First-principles data

| formula | system | method | remark | result |
|---|---|---|---|---|
| Ca-doped polar orthorhombic ZrO₂ (Pca2₁) with Ca on 3.12% of cation sites and charge-compensating vacancies on 1.56% of O sites | (001) film, ε_xx = ε_yy = +1%, single SQS cell (Zr₃₁CaO₆₃) | r²SCAN | not checked against measurements | mean strain-clamped static permittivity, electronic plus ionic 27.1; through-thickness static dielectric constant at fixed strain 29.4; direction-averaged optical permittivity 4.96; κ along the long axis a (static, fixed strain) 22.4; low-frequency dielectric constant along [010], clamped cell 29.4; ε_c at fixed strain (static, polar axis) 29.4 |
| Ti-substituted Pca2₁ Hf₀.₅Zr₀.₅O₂, 6.25% of cation sites | (111) film, ε_xx = ε_yy = -3%, single SQS cell (Hf₁₅Zr₁₅Ti₂O₆₄) | r2SCAN+rVV10 | not checked against measurements | mean strain-clamped static permittivity, electronic plus ionic 23.0; through-thickness static dielectric constant at fixed strain 25.2; direction-averaged optical permittivity 5.05; κ along the long axis a (static, fixed strain) 19.9; low-frequency dielectric constant along [010], clamped cell 24.0; ε_c at fixed strain (static, polar axis) 25.0 |
| Nd-doped polar orthorhombic ZrO₂ (Pca2₁) with Nd on 6.25% of cation sites and charge-compensating vacancies on 1.56% of O sites | 0 GPa, Zr₃₀Nd₂O₆₃ quasirandom supercell, single configuration | r2SCAN+rVV10 | - | mean strain-clamped static permittivity, electronic plus ionic 25.8; κ along the long axis a (static, fixed strain) 21.8; low-frequency dielectric constant along [010], clamped cell 26.9; ε_c at fixed strain (static, polar axis) 28.9 |
| tetragonal (P42/nmc) HfO₂ doped with 6.25 at.% Ti (cation basis) | epitaxially strained to the (111) plane of the polar phase at +2% biaxial strain, in its own lowest-energy orientation, single Hf₃₀Ti₂O₆₄ SQS | LDA | the same calculation in r2SCAN+rVV10 missed its lab check; the tetragonal cell is distorted, and is tetragonal only on average | mean strain-clamped static permittivity, electronic plus ionic 43.6; static ε_zz at fixed strain, z along the film normal and the fourfold axis at about 55° to z 32.3; lowest principal low-frequency permittivity at constant strain, electronic plus ionic 19.5; intermediate principal clamped static permittivity ε^S 33.8; maximum principal value of the clamped static dielectric tensor (constant strain) 77.6 |
| Sn-substituted Pca2₁ ZrO₂, 18.8% of cation sites | 0 GPa, Zr₂₆Sn₆O₆₄ quasirandom supercell, single configuration | LDA | - | mean strain-clamped static permittivity, electronic plus ionic 24.6; κ along the long axis a (static, fixed strain) 20.1; low-frequency dielectric constant along [010], clamped cell 25.8; ε_c at fixed strain (static, polar axis) 27.8 |
| monoclinic (P21/c) Hf0.5Zr0.5O2 with Ce on 12.5% of the cation sites | clamped to the polar phase's (001) plane at 0% biaxial strain, in its own lowest orientation, one quasi-random Hf14Zr14Ce4O64 cell | r²SCAN | not checked against measurements | mean strain-clamped static permittivity, electronic plus ionic 20.8; zero-frequency out-of-plane permittivity, strain-clamped, with the long axis along the film normal and an in-plane twofold axis 17.8; direction-averaged optical permittivity 4.97; lowest principal low-frequency permittivity at constant strain, electronic plus ionic 17.5; intermediate principal clamped static permittivity ε^S 22.1; maximum principal value of the clamped static dielectric tensor (constant strain) 22.7 |
| P42/nmc-phase HfO₂ whose cation sites are 6.25% Al and whose O sites are 1.56% vacant, the vacancies compensating the dopant | epitaxially strained to the (111) plane of the polar phase at -1% biaxial strain, in its own lowest-energy orientation, single Hf₃₀Al₂O₆₃ SQS | r2SCAN+rVV10 | this method missed its lab check; the tetragonal cell is distorted, and is tetragonal only on average | mean strain-clamped static permittivity, electronic plus ionic 26.3; static ε_zz at fixed strain, z along the film normal and the fourfold axis at about 55° to z 27.7; lowest principal low-frequency permittivity at constant strain, electronic plus ionic 19.6; intermediate principal clamped static permittivity ε^S 26.6; maximum principal value of the clamped static dielectric tensor (constant strain) 32.7 |
| Ga-substituted m-phase ZrO₂ (P21/c) with a Ga cation fraction of 12.5% and a compensating O-vacancy fraction of 3.12% | epitaxially strained to the (001) plane of the polar phase at -2% biaxial strain, in its own lowest-energy orientation, single Zr₂₈Ga₄O₆₂ SQS | PBEsol | not checked against measurements | mean strain-clamped static permittivity, electronic plus ionic 19.8; zero-frequency out-of-plane permittivity, strain-clamped, with the long axis along the film normal and an in-plane twofold axis 17.4; direction-averaged optical permittivity 5.23; lowest principal low-frequency permittivity at constant strain, electronic plus ionic 17.1; intermediate principal clamped static permittivity ε^S 20.5; maximum principal value of the clamped static dielectric tensor (constant strain) 21.8 |
| P42/nmc-phase ZrO₂ whose cation sites are 6.25% Al and whose O sites are 1.56% vacant, the vacancies compensating the dopant | epitaxially strained to the (111) plane of the polar phase at -1% biaxial strain, in its own lowest-energy orientation, single Zr₃₀Al₂O₆₃ SQS | PBEsol | the same calculation in r2SCAN+rVV10 missed its lab check; functionals disagree widely | mean strain-clamped static permittivity, electronic plus ionic 53.6; static ε_zz at fixed strain, z along the film normal and the fourfold axis at about 55° to z 70.2; lowest principal low-frequency permittivity at constant strain, electronic plus ionic 20.5; intermediate principal clamped static permittivity ε^S 47.4; maximum principal value of the clamped static dielectric tensor (constant strain) 92.9 |
| Gd,Ce-codoped polar orthorhombic (Pca2_1) ZrO₂ with Gd on 6.25% and Ce on 3.12% of the cation sites and compensating vacancies on 1.56% of the O sites | 0 GPa, Zr₂₉Gd₂CeO₆₃ quasirandom supercell, single configuration | HSE06 | - | mean strain-clamped static permittivity, electronic plus ionic 26.1; κ along the long axis a (static, fixed strain) 21.7; low-frequency dielectric constant along [010], clamped cell 27.3; ε_c at fixed strain (static, polar axis) 29.3 |
| Cd-doped polar orthorhombic Hf₀.₅Zr₀.₅O₂ (Pca2₁) with Cd on 6.25% of cation sites and charge-compensating vacancies on 3.12% of O sites | 0 GPa, Hf₁₅Zr₁₅Cd₂O₆₂ quasirandom supercell, single configuration | r2SCAN+rVV10 | - | mean strain-clamped static permittivity, electronic plus ionic 22.5; κ along the long axis a (static, fixed strain) 20.0; low-frequency dielectric constant along [010], clamped cell 23.2; ε_c at fixed strain (static, polar axis) 24.2 |
| perovskite phase of BaSnO₃ | (110) film at +2% biaxial strain, space group Ibam, pseudocubic axes a ≤ b, single domain at 0 K and fixed strain | PBEsol | not checked against measurements; its symmetry isn't settled; the gap is narrow, which makes responses unsure | average static dielectric constant 23.2; out-of-plane static dielectric constant 20.5; static relative permittivity along the a axis 22.5; static ε_r along b 22.5; static dielectric tensor component ε_cc 24.6 |